Computed values

Formula  Space group  Theory  Calculated band gap [eV]
Pb3PtLa2  Imm2, No. 44  BLYP  0.00
AlNiP  F-43m, No. 216  HISS  0.00